Crystal & System & Theory & Remark & Result \\
\hline
adsorbate-free Ru (0001) facet & surface Ru atom (bonded to 9 Ru, and to F of the adsorbate; level with the adsorbate-free surface's top heavy atom; one of 11 alike) beside the adsorbed product of the step WF4* → WF3* + F* (earlier: WF6 dissociates at its bond to F, then the fragment gives F to the face), 0.99 nm⁻² coverage & r2SCAN ΔSCF on r2SCAN+rVV10 geometries & its lab check passed, but had no case like this; the product may have lower forms & Ru 3d5/2 core-level binding energy (CLBE, Fermi-level reference, aligned to one measured peak) 279.75 eV; Ru 3d5/2 chemical shift referenced to the substrate's own Ru 3d5/2 line -0.25 eV; initial-state component of the Ru 3d5/2 binding energy shift with respect to the substrate line -0.17 eV; final-state component of the Ru 3d5/2 CLS (referenced to the substrate line) -0.08 eV \\
bare RuAl(110) & surface Ru atom (bonded to 6 Al and 4 Ru, and to 2 Cl of the adsorbate; 0.2 Å above the adsorbate-free surface's top heavy atom) beside reacted NbCl5 (split into Cl3Nb (on Al and Ru) and 2 × Cl (on Al and Ru)), coverage 1.00 per nm² & PBEsol ΔSCF on r2SCAN+rVV10 geometries & its lab check passed, but had no case like this; its calibration, in a metal, may not carry over; other products may be lower & Ru 3d5/2 core-level binding energy (CLBE, Fermi-level reference, aligned to one measured peak) 278.86 eV \\